DFT results

Q: What does r²SCAN+rVV10 give for ThTe3 (Cmcm)?
A: The formation energy is -1.13 eV per atom.

Task: estimate the r2SCAN result for MgZnZr6 (Pm-3).
Answer: formation energy 0.00 eV per atom

Q: What does r2SCAN give for Cs3H5Ni (P4/mbm)?
A: The formation energy is -0.25 eV per atom.

Q: What does r2SCAN give for AlC3Sc3 (Pmma)?
A: The formation energy is -0.55 eV per atom.